formula, symmetry, case, method, remark, result, measured
hexagonal Pd1 Si3 Tm2, P6/mmm, -, DFT (r2SCAN), 4f moments left out, magnetization M 0.00 μB/atom, -
Be3SiO5, P-1, -, harmonic phonons in HSE06 (as a correction to r2SCAN's), -, "lowest ω_opt(Γ) from HSE06 (< 0 if imaginary) 135 cm-1; HSE06 highest zone-center phonon frequency without the non-analytical correction 1136 cm-1; HSE06 frequency of the lowest cell-doubling zone-boundary mode (imaginary modes shown as negative) 36 cm-1; frequency of the most unstable phonon mode in HSE06 (negative, or 0 if all modes are stable) 0 cm-1; maximum phonon frequency (HSE06) 1202 cm-1; HSE06 mean phonon frequency ⟨ω⟩ 602 cm-1", -
orthorhombic Ge1 Pt1 Se1, Pca2_1, -, hybrid DFT (HSE06), -, "lattice thermal conductivity κa at 300 K (Boltzmann transport, HSE06 hybrid functional) 18.71 W m⁻¹ K⁻¹; bb component of the lattice thermal conductivity tensor at 300 K (BTE with HSE06 force constants) 15.40 W m⁻¹ K⁻¹; lattice thermal cond. κ_latt ∥ c (T = 300 K, HSE06, Boltzmann eq.) 20.29 W m⁻¹ K⁻¹; phonon MFP at 50% of cumulative κL at 300 K from the HSE06 Boltzmann transport equation 140.4 nm; directionally averaged lattice thermal conductivity κL of the isotopically pure crystal at 300 K from the HSE06 phonon BTE 18.73 W m⁻¹ K⁻¹; proportion of heat-carrying phonon scattering due to 4-phonon interactions at 300 K (Peierls-Boltzmann equation, HSE06 hybrid functional) 1.9 %", -
triclinic Co1 K1 Mn2 O6, P-1, -, r2SCAN+U, -, maximum atomic magnetic moment μ_max 2.58 μB; magnetization 0.00 T; ferromagnetic stabilization energy relative to the lowest competing magnetic order -16 meV per magnetic atom, -
tetragonal Ga1 Sn9(211) slab, I-4, -, DFT (r2SCAN), -, surface energy 0.63 J m-2, -
rhombohedral Fe6 La1 Pt2 Sb24 Tl1, R-3, temperature: 300, Boltzmann equation in r2SCAN, -, lattice thermal conductivity (κxx + κyy + κzz)/3 at 300 K in r2SCAN 2.44 W m⁻¹ K⁻¹; smallest principal value of the lattice thermal conductivity tensor at 300 K from the Boltzmann transport equation with r²SCAN 2.30 W m⁻¹ K⁻¹; ratio of largest to smallest principal lattice thermal conductivity at 300 K from the phonon Boltzmann equation at the r²SCAN level 1.10; average relative linewidth ⟨Γ/ω⟩ at 300 K from the r2SCAN phonon Boltzmann equation 0.80 %; fractional contribution of intermode tunnelling to κph at T = 300 K from the phonon Boltzmann equation in r2SCAN 9.00 %, -
rhombohedral Mg3 Si2, R-3c, -, DFT (r2SCAN), -, theoretical density 2.18 g cm⁻³; atomization energy per atom 2.97 eV per atom; density of states at the Fermi energy 0.091 per eV per atom, -
orthorhombic GeS (germanium(II) sulfide), Cmc2_1, temperature: 300, r2SCAN+D4, -, "r2SCAN Boltzmann-transport lattice thermal conductivity κl along the best-conducting direction at 300 K 12.25 W m⁻¹ K⁻¹; Tr(κL)/3 of the isotopically pure material at 300 K (BTE, r2SCAN functional) 6.93 W m⁻¹ K⁻¹; relative weight of four-phonon processes in the scattering of heat-conducting phonons at 300 K (r2SCAN Boltzmann transport) 5.9 %; cutoff MFP giving half of the total lattice thermal conductivity at 300 K by the BTE with the r2SCAN meta-GGA 29.9 nm; lattice contribution to the thermal conductivity along a at 300 K (Boltzmann transport, r2SCAN functional) 12.25 W m⁻¹ K⁻¹; b-axis lattice thermal conductivity at 300 K from the Boltzmann transport equation with r2SCAN 2.28 W m⁻¹ K⁻¹", "GeS (Pnma): thermal conductivity 2 W/(m K) (single crystal, 298 K, approximate)"
orthorhombic Cu1 Nb1 Si1(112) slab, Pnma, -, DFT (r2SCAN), -, surface energy 2.11 J m-2, -
Rb2KBa2W2O8(AsO4), P-1, -, DFT (r2SCAN), -, B0 27 GPa, -
tetragonal Ca1 Ga1 N1, P4/nmm, spin-orbit: if heavy, DFT (r2SCAN), -, "line resistivity at 8 nm linewidth and 300 K (square cross-section, r2SCAN with any spin-orbit coupling correction) 21.1 μΩ cm", -
MoO(SO4), P-1, -, r2SCAN+U, -, magnetization M 0.00 μB/atom, -
rhombohedral H2 N6 Ti1 Zr6, R-3m, -, DFT (r2SCAN), -, E_form -1.66 eV per atom, -
orthorhombic Fe2 Ru1 Se3 Te3, Pmn2_1, "gap: own, wavelength: 365, period: 100, width: 30, height: 150", "Meep, on r2SCAN+rVV10", -, wire-grid polarizer extinction ratio at 365 nm 49.6 dB; TM transmittance of the wire-grid polarizer at 365 nm 60 %, -
CaZn2As2, P-3m1, temperature: 300, Boltzmann equation in PBEsol, -, "average lattice thermal conductivity at 300 K from the Boltzmann transport equation (PBEsol) 4.64 W m⁻¹ K⁻¹; phonon thermal conductivity κph in the direction where it is lowest, from the Boltzmann equation with the PBEsol functional at 300 K 3.19 W m⁻¹ K⁻¹; PBEsol-BTE phonon thermal conductivity anisotropy factor (maximum/minimum) at T = 300 K 1.68; mean relative phonon linewidth at 300 K (BTE, PBEsol) 2.20 %; κC/(κP + κC) at T = 300 K (PBEsol phonon BTE) 3.60 %", -
cubic Fe2 W1 Zn1(210) slab, Fm-3m, -, DFT (r2SCAN), -, surface energy 2.72 J m-2, -